PET-OMat-S (machine-learned potential) run on hexagonal ordered Ta₂CSi₀.₅Ge₀.₅ (space group #187) finished: bulk modulus B0 = 209 GPa
GGA-PBEsol run on tetragonal CuMgZnAlTe₄ (space group #82) finished: volume = 28.6 Å3/atom
BEEF-vdW run on BiSbO4 (space group P1) finished: alloy formation enthalpy from the C2/c parent compounds BiO₂ and SbO₂ = -3.355 meV/atom
PET-OMAD-S+D3(BJ) (machine-learned potential) run on tetragonal BeHg₂Zn₂Se₅ (space group #119), -2.4% uniaxial strain parallel to [100] (remark: without LO-TO splitting) finished: highest-frequency Γ mode without LO–TO splitting = 496 cm-1
MACE-MPA-0+D3(BJ) (machine-learned potential) run on rhombohedral Cd₆SeTe₅ (space group #146) finished: lowest q = 0 optical phonon frequency ν_opt (minus sign if imaginary) = 24.51 cm-1
GGA-PBEsol run on hexagonal Y₃CdAl₃Ge₂ (space group #189) finished: density of states N(E) averaged over approximately EF ± 0.2 eV = 0.380 states/eV per atom, Hill shear modulus = 42.23 GPa, modulus of elasticity (Hill average) = 108.3 GPa, elastic constant C11 = 123.9 GPa, elastic constant C12 = 62.43 GPa, elastic constant C13 = 57.64 GPa
HSE run on monoclinic Ca₂PbSnO₆ (space group #14) finished: E_form = -2.01 eV per atom
HISS run on tetragonal Nb₂Mn (space group #140) finished: magnetic moment = 0.52 μB per atom
GGA-PBEsol run on NbVF6 (space group I4/mmm), +1.5% biaxial strain in the (001) plane finished: volume = 16.2 Å3/atom
LDA run on CuGaSTe (space group I212121), on the lattice of CuAlSTe finished: calculated band gap = 0.50 eV
r²SCAN run on ZrOSe (space group P4/nmm) finished: volume = 15.0 Å3/atom
GGA-PBEsol run on tetragonal MgAg₂GeS₄ (space group #82) finished: conduction-band effective mass = 0.17 m_e
r²SCAN run on orthorhombic Cs₂PbBrCl₂I (space group #44) finished: ρ = 4.017 g/cm3, mean NN distance = 3.135 Å, unit-cell edge length a = 5.681 Å, b lattice parameter = 5.909 Å, lattice parameter c = 18.49 Å, average nearest-neighbor distance for bromine atoms = 2.961 Å
PBEsol+D3(BJ) run on cubic Cs₂KAlCl₆ (space group #225) finished: calculated band gap = 4.58 eV
GGA-PBEsol run on tetragonal ZnP₂ (space group #98) finished: E_form = -0.18 eV per atom [observed: ZnP2 (tetragonal, P41212): formation enthalpy = -101.7 kJ/mol (298 K)]
LDA run on ScAgCuIn (space group F-43m) finished: volume = 16.7 Å3/atom
r2SCAN+SOC run on hexagonal Ta₂WN₃ (space group #190), keeping the Ta₂NbN₃ lattice finished: density of states N(E) averaged over approximately EF ± 0.4 eV = 0.348 states/eV per atom
HISS run on orthorhombic V₃C₂N (space group #71), (001) biaxial strain, ε = +1% finished: density of states N(E) averaged over approximately EF ± 0.2 eV = 0.381 states/eV per atom, strain energy Es = 4.127 meV/atom, half-trace of the in-plane stress tensor (compression negative) = 7.678 GPa
TM run on Al4ZnGa (space group P4/mmm), on the lattice of Mg4ZnGa finished: density of states N(E) averaged over approximately EF ± 0.2 eV = 0.463 states/eV per atom
r²SCAN run on cubic CuZnIn (space group #216) finished: lowest q = 0 optical phonon frequency ν_opt (minus sign if imaginary) = 128.1 cm-1, EPC constant λ = 0.392, mean free path le of conduction electrons at 300 K = 16.55 nm
r²SCAN run on hexagonal NbRuSi (space group #187), (10-10) biaxial strain, ε = +2% finished: density of states N(E) averaged over approximately EF ± 0.2 eV = 0.531 states/eV per atom, ⟨vF⟩ = 5.279 10⁵ m/s, strain energy Es = 13.47 meV/atom, half-trace of the in-plane stress tensor (compression negative) = 6.996 GPa
MACE-MPA-0 (machine-learned potential) run on α-NaAlO2 (space group R-3m) finished: volume = 9.8 Å3/atom
TM run on tetragonal ordered Zr₀.₂₅Ti₀.₇₅Cu (space group #99) finished: density of states N(E) averaged over approximately EF ± 0.2 eV = 0.631 states/eV per atom
r²SCAN run on Ca2HfOS3 (space group Immm) finished: volume = 21.0 Å3/atom